Computed values

LAK on r²SCAN geometries run on a-InGaZnO (In:Ga:Zn = 1:3:6), O atom (neighbours Zn at 1.89 Å (which has 4 O), Zn at 2.02 Å (4 O), Ga at 2.02 Å (5 O), Zn at 2.03 Å (4 O); 3.12 Å from the defect) at an O vacancy with one H 3.6 Å away (charge -1; as H on metal; the missing O was bonded to 4 Zn; the metals nearest to the vacant site are Zn at 1.6 Å, In at 1.6 Å, Zn at 1.9 Å, Zn at 3.3 Å and Zn at 3.5 Å) (remark: such values missed their lab check; a learned potential made the glass; metals trap two of the electrons, and in HSE06 such forms are almost never as stable as charge +1) finished: ¹⁷O quadrupolar coupling constant C_Q = -1.44 MHz, quadrupolar asymmetry parameter ηQ = 0.21
HSE06 on r²SCAN geometries run on indium gallium oxide (amorphous, 1 In per 5 Ga), O atom (bonded to 1 In and 2 Ga; 3.26 Å from the defect) at an O vacancy holding one H (charge +1; as H on metal; the missing O was bonded to 3 Ga; nearest metals Ga at 1.8 Å, Ga at 2.0 Å, Ga at 2.1 Å, Ga at 3.1 Å and Ga at 3.6 Å) (remark: such values missed their lab check; a learned potential made the glass) finished: ¹⁷O quadrupolar coupling constant C_Q = 5.95 MHz